First-principles data

## LaP3Sc2 in P-3m1
r²SCAN results
DOS at the Fermi level: 0.10 per eV per atom

## Sc4Pd15In in P4/mmm
r²SCAN results
DOS at the Fermi level: 0.62 per eV per atom

## Au2Ba8Pt in C2/m
r²SCAN results
DOS at the Fermi level: 0.99 per eV per atom

## Al3Pt4Y in R-3m
r²SCAN results
DOS at the Fermi level: 0.22 per eV per atom

## Al5Au2Ca in Immm
r²SCAN results
DOS at the Fermi level: 0.30 per eV per atom

## ZrFe2SiP in I4mm
r²SCAN results
DOS at the Fermi level: 0.49 per eV per atom

## F2SbV in C2/m
r2SCAN+U+rVV10 results
DOS at the Fermi level: 0.22 per eV per atom

## B2La2Rh5Zn in P4/mbm
r²SCAN results
DOS at the Fermi level: 0.33 per eV per atom

## GaOSc4 in Cmcm
r²SCAN results
DOS at the Fermi level: 0.64 per eV per atom

## Ca3Ni2P3 in Cmcm
r²SCAN results
DOS at the Fermi level: 0.29 per eV per atom

## CaS4Sc3 in Cmmm
r²SCAN results
DOS at the Fermi level: 0.48 per eV per atom

## La2NiIr4Ga3 in P-4m2
r²SCAN results
DOS at the Fermi level: 0.56 per eV per atom